First-principles data

| crystal | space group | case | functional | result |
|---|---|---|---|---|
| In₂Ni₃Ge | P6/mmm | lattice parameters set to Ni₃In₂Sn values | SevenNet-0 (machine-learned potential) | lowest optical phonon frequency at Γ (imaginary shown as negative) -53.85 cm-1 |
| InSrO₆I | P312 | lattice parameters set to RaInO₆I values | GAM | lowest optical phonon frequency at Γ (imaginary shown as negative) 67.21 cm-1; average ε∞ 3.256; zero-frequency electronic refractive index (directional average) 1.804 |
| CaAg2Ge2 | I4/mmm | +2% uniaxial strain along [110], other dimensions held | DFT-HSE06 | lowest optical phonon frequency at Γ (imaginary shown as negative) 58.99 cm-1 |
| Ga₂InAl₂As₅ | Cm | biaxially strained by -1.2% in the (010) plane | DFT-HSE06 | lowest optical phonon frequency at Γ (imaginary shown as negative) 57.59 cm-1 |
| diplatinum silicide | I4/mmm | - | DFT (LDA) | lowest optical phonon frequency at Γ (imaginary shown as negative) 137.5 cm-1 |
| Mg2CdP2 | P3m1 | - | DFT-PBEsol | lowest optical phonon frequency at Γ (imaginary shown as negative) 114.5 cm-1 |
| HgBe3S2Se2 | Pmm2 | -1.6% biaxial strain in the (001) plane | DFT-r2SCAN | lowest optical phonon frequency at Γ (imaginary shown as negative) 23.81 cm-1; average ε∞ 6.369; zero-frequency electronic refractive index (directional average) 2.524 |
| TaAlPb₂O₆ | Fm3̄m | under 3 GPa | DFT-r2SCAN | lowest optical phonon frequency at Γ (imaginary shown as negative) 44.70 cm-1 |
| ordered Cd₀.₂Hg₀.₈Te | I4̄ | - | DFT-r2SCAN | lowest optical phonon frequency at Γ (imaginary shown as negative) 22.31 cm-1; average κL at 300 K 0.769 W/mK; κ_lat ⊥ c at 300 K 0.786 W/mK; c-axis lattice thermal conductivity at 300 K 0.737 W/mK; orientation-averaged phonon thermal conductivity at 300 K for isotopically pure material 0.770 W/mK |
| Ba2LaTaSe6 | R-3 | - | vdW-DF2 | lowest optical phonon frequency at Γ (imaginary shown as negative) 12.95 cm-1 |
| GaMgNi | Amm2 | - | PET-OMat-S (machine-learned potential) | lowest optical phonon frequency at Γ (imaginary shown as negative) 75.21 cm-1 |
| Pt₂Cs₄S₂TeSe | Cm | under 6 GPa | DFT-PBEsol | lowest optical phonon frequency at Γ (imaginary shown as negative) 37.19 cm-1 |